SiO2: α-quartz with 2 F and 2 H added, and 1 O removed, in charge state +2, structure 490cd2 by r2SCAN meta-GGA → energy from the start -1.32 eV